Within r2SCAN+rVV10 shifted to the HSE06 gap, Sr5Ga2P6 (Pbam) is found to have a refractive index at 589 nm (along a) of 3.54, a refractive index at 589 nm (along b) of 3.57 and a refractive index at 589 nm (along c) of 3.54.